crystal; symmetry; case; functional; remark; substitution energy [eV]
hexagonal gallium monosulfide; -; point defect P_S, on 1 of 16 sublattice sites; PBEsol+D3; -; 1.95
triclinic tetralithium silicate; P-1; point defect F_O (site 2 of 4), on 1 of 16 sublattice sites; PBEsol+D3; doubtful: it includes the strain energy of another functional's geometry; 2.67
trigonal YLuO3; P3m1; point defect Hf_Y, on 1 of 6 sublattice sites; PET-OMat-S+D3(BJ) (machine-learned potential); -; 1.08
CdSiN2; R3m; S substituting for N (4-fold site), 1 in 14; MACE-MPA-0 (machine-learned potential); -; 0.61
monoclinic CaSnSiO5; C2/c; point defect Ga_Si, on 1 of 4 sublattice sites; WC; doubtful: it includes the strain energy of another functional's geometry; 5.20
MgCdTe2; P-4m2; Li substituting for Mg, 1 in 8; PBEsol; -; 0.96
α-cristobalite SiO2; P41212; B substituting for Si, 1 in 8; PBEsol; -; 4.05
rhombohedral PdCoOS; R3m; point defect F_O, on 1 of 7 sublattice sites; LAK; doubtful: it includes the strain energy of another functional's geometry; -0.95
orthorhombic indium monobromide; Cmcm; point defect Pb_In, on 1 of 12 sublattice sites; MACE-MPA-0 (machine-learned potential); -; 0.19
triclinic Mn4Al11; P-1; point defect Ti_Mn (site 1 of 2), on 1 of 8 sublattice sites; PET-OMat-S+D3(BJ) (machine-learned potential); -; 0.27
monoclinic Al3PSb2; Cm; point defect Sn_Al (next to 2 P and 2 Sb), on 1 of 15 sublattice sites; PET-OMat-S (machine-learned potential); -; 0.92
rhombohedral Zr2W2C3; R3m; point defect Fe_W (site 1 of 2), on 1 of 8 sublattice sites; LDA; doubtful: it includes the strain energy of another functional's geometry; 1.10
trigonal trimagnesium diantimonide; P-3m1; point defect In_Mg (7-fold site), on 1 of 27 sublattice sites; PBEsol+D3(BJ)-ATM; doubtful; 0.97
trigonal ordered InAs0.5P0.5; P3m1; point defect Fe_In (next to 1 As and 3 P), on 1 of 18 sublattice sites; LDA; doubtful: it includes the strain energy of another functional's geometry; 1.80
NiO; R-3m; Au substituting for Ni, 1 in 14; PBEsol; -; 3.15
SrCaTi2O6; I-42m; Pb substituting for Sr, 1 in 4; PBE; -; 4.38
monoclinic HfZrTi2O8; P2; point defect Ta_Ti (site 2 of 2), on 1 of 4 sublattice sites; PBEsol; -; 1.37
RuB2; Pmmn; Co substituting for Ru, 1 in 16; SevenNet-0 (machine-learned potential); -; 0.17
hexagonal SrAlSi; P-6m2; point defect Bi_Si, on 1 of 8 sublattice sites; PBEsol; -; 0.58
CdSc2O4; R3m; In substituting for Cd (4-fold site), 1 in 4; LAK; doubtful: it includes the strain energy of another functional's geometry; 0.83
monoclinic ordered Ge0.5Si2.5N4; Pm; point defect Se_N (site 7 of 8), on 1 of 16 sublattice sites; SevenNet-0 (machine-learned potential); -; 4.52
trigonal In4TeSe2S; P3m1; point defect P_S, on 1 of 4 sublattice sites; LDA; doubtful: it includes the strain energy of another functional's geometry; 1.63
rhombohedral ordered Sn0.5Ge0.5; R-3m; point defect In_Sn, on 1 of 14 sublattice sites; PBE; doubtful: it includes the strain energy of another functional's geometry; 0.25
perovskite potassium trifluoromagnesate; Pm-3m; point defect Cs_K, on 1 of 7 sublattice sites; PBE; -; 0.71
monoclinic HfSn3Se8; P2/m; point defect Te_Se (site 3 of 4), on 1 of 16 sublattice sites; LAK; doubtful: it includes the strain energy of another functional's geometry; 0.63
cubic NaAg2; Fd-3m; point defect Ti_Na, on 1 of 8 sublattice sites; PET-OMAD-S (machine-learned potential); -; 2.13
Al2GaN3; I4/mmm; C substituting for N (next to 2 Al and 4 Ga), 1 in 15; PBEsol; -; 3.91
monoclinic ordered Mg0.5Zn0.5O; C2/m; point defect N_O (next to 3 Mg and 3 Zn), on 1 of 16 sublattice sites; SevenNet-0 (machine-learned potential); -; 4.16
rhombohedral ScGaAl2O6; R3; point defect Ge_Ga, on 1 of 4 sublattice sites; PBEsol; -; 2.44
orthorhombic AlB2N3; Imm2; point defect S_N (4-fold site), on 1 of 15 sublattice sites; SevenNet-0 (machine-learned potential); -; 3.51
Ga4Te3S; P1; Zn substituting for Ga (site 4 of 4), 1 in 16; MS2; doubtful: it includes the strain energy of another functional's geometry; 0.75
ilmenite TiFeO3; R-3; Co substituting for Fe, 1 in 8; PBEsol; -; 0.49